Computed values

Formula; Space group; Case; Theory; Remark; Result
orthorhombic ordered In0.75Ga0.25P0.5Sb0.5; Amm2; -; MS2; -; E_f -0.10 eV per atom
TaNb4Si3; C2/c; neutral Ta-on-Nb antisite, 32-atom cell, from the pure elements; SOGGA; doubtful: it includes the strain energy of another functional's geometry; E_form 0.15 eV